Calculated properties

W₂PdPt₈ in C2/m | r2SCAN | perceptual lightness L* 85 | CIELAB a* (+ red, − green) 1 | CIE 1976 b* coordinate 2 | CIELAB chroma C* 2
VMo₁₄Cr in P4/mmm | r2SCAN | perceptual lightness L* 82 | CIELAB a* (+ red, − green) -1 | CIE 1976 b* coordinate 2 | CIELAB chroma C* 2
VCrRuGa in F4̄3m | r2SCAN | perceptual lightness L* 77 | CIELAB a* (+ red, − green) 2 | CIE 1976 b* coordinate -2 | CIELAB chroma C* 3
C15 ScIr₂ | r2SCAN | perceptual lightness L* 88 | CIELAB a* (+ red, − green) -2 | CIE 1976 b* coordinate 0.00 | CIELAB chroma C* 2
Zr₆TaZn₅ in Immm | r2SCAN | perceptual lightness L* 79 | CIELAB a* (+ red, − green) -1 | CIE 1976 b* coordinate 0.00 | CIELAB chroma C* 1
LaMgGa₆ in Pmm2 | r2SCAN | perceptual lightness L* 88 | CIELAB a* (+ red, − green) -1 | CIE 1976 b* coordinate 2 | CIELAB chroma C* 2
CuAuO2 in P63/mmc | r2SCAN | perceptual lightness L* 64 | CIELAB a* (+ red, − green) -2 | CIE 1976 b* coordinate -3 | CIELAB chroma C* 4
BaAuAl₂ in Cmcm | r2SCAN | perceptual lightness L* 73 | CIELAB a* (+ red, − green) 2 | CIE 1976 b* coordinate 3 | CIELAB chroma C* 4